First-principles data

YScCu in I4mm, No. 107, (110) surface plane, 14.1 Å thick film
functional: r²SCAN+D3(BJ)-ATM
DOS within ~0.2 eV of E_F: 1.152 states/eV per atom